Calculated properties

Formula; Symmetry; System; Theory; HSE06 E_vac − E_VBM at the most stable surface [eV]; E_vac − EC (HSE06) [eV]
GaAlS3; P-3m1, trigonal; (0001) slab; HSE06, with the vacuum from r2SCAN+rVV10; 7.97; 5.16